{"formula": "gas-phase reaction GeMe3(SiCl3) → GeMe3 + SiCl3", "xc": "PBE0-D3(BJ)", "Ge-Si bond length to the leaving ligand in the reactant [Å]": 2.375, "total Wiberg-Mayer bond index to the leaving ligand": 0.85, "relaxed bond stiffness (inverse compliance) of the bond being cleaved [N/m]": 157, "Bader charge of the leaving ligand in the reactant [e]": -0.22, "unrelaxed electronic dissociation energy [kJ mol⁻¹]": 326}